Crystal & Space group & System & Method & Result \\
\hline
SrSbP & P4/nmm, No. 129 & (001) in-plane biaxial strain of +1.6% & r2SCAN & cell length a 4.517 Å; unit-cell parameter c 8.798 Å; density 4.447 g cm⁻³; average nearest-neighbour interatomic distance 2.649 Å; shortest center-to-vertex distance in the Sr coordination polyhedron 3.028 Å; first-shell Sr bond distance (max.) 3.311 Å \\
ordered Sn$_{0.125}$Ge$_{0.875}$ & Cm, No. 8 & - & SCAN & DOS within ~0.2 eV of E$_{F}$ 0.019 states/eV per atom \\